First-principles data

Cd-doped zinc-blende ZnS (8.33% of cations replaced), no applied stress, one SQS realization with cell contents Zn44Cd4S48 by r²SCAN (remark: not checked against measurements) -> E − Ewz -4.8 meV per formula unit
Ca-doped zinc-blende ZnS (8.33% of cations replaced), no applied stress, one SQS realization with cell contents Zn44Ca4S48 by r²SCAN (remark: not checked against measurements) -> E − Ewz -0.7 meV per formula unit
cubic rocksalt (B1) GaN with magnesium and tin substituting 16.7% and 16.7% of the cations, respectively, no applied stress, one SQS realization with cell contents Ga32Mg8Sn8N48 by LDA (remark: the same calculation in r2SCAN+rVV10 missed its lab check) -> E − Ewz 538.2 meV per formula unit
layered hexagonal (held flat) GaN with Be on 4.17% of the cation sites and Ge on 4.17% of the cation sites, stress-free, one quasi-random Ga44Be2Ge2N48 cell by r²SCAN (remark: not checked against measurements) -> E − Ewz 483.9 meV per formula unit
layered hexagonal (held flat) AlN with Mg on 25% of the cation sites and Zr on 25% of the cation sites, with the dopants filling adjacent basal planes in turn, fully relaxed Al24Mg12Zr12N48 supercell by GGA-PBEsol (remark: not checked against measurements) -> E − Ewz -2.8 meV per formula unit
hexagonal Al0.67Sc0.33N (layered, basal planes fixed flat) with site occupancies of 4.17% Hf (cation) and 4.17% C (anion), no applied stress, one SQS realization with cell contents Al30Sc16Hf2C2N46 by GGA-PBEsol (remark: not checked against measurements) -> E − Ewz 41.4 meV per formula unit
cubic rocksalt (B1) Al0.75Sc0.25N with zinc and hafnium substituting 4.17% and 4.17% of the cations, respectively, no applied stress, one SQS realization with cell contents Al32Sc12Hf2Zn2N48 by r²SCAN (remark: the same calculation in r2SCAN+rVV10 missed its lab check) -> E − Ewz 193.3 meV per formula unit
zincblende ZnO with 12.5% La and 6.25% charge-compensating vacancies on the cation sublattice, no applied stress, one SQS realization with cell contents Zn39La6O48 by r2SCAN+rVV10 (remark: not checked against measurements) -> E − Ewz 19.0 meV per formula unit
zinc blende ZnS with Ca on 16.7% of the cation sites, stress-free, one quasi-random Zn40Ca8S48 cell by LDA (remark: not checked against measurements) -> E − Ewz 7.9 meV per formula unit
zincblende AlN with 2.08% of the anion sites occupied by P, fully relaxed Al48PN47 supercell by r²SCAN (remark: not checked against measurements) -> E − Ewz 45.3 meV per formula unit
layered hexagonal (held flat) AlN with Zn on 12.5% of the cation sites and Sn on 12.5% of the cation sites, stress-free, one quasi-random Al36Zn6Sn6N48 cell by r2SCAN+rVV10 (remark: not checked against measurements) -> E − Ewz 271.9 meV per formula unit
zb-ZnO:Na,Y with Na on 16.7% and Y on 16.7% of cation sites, no applied stress, one SQS realization with cell contents Zn32Na8Y8O48 by LDA (remark: not checked against measurements) -> E − Ewz 28.8 meV per formula unit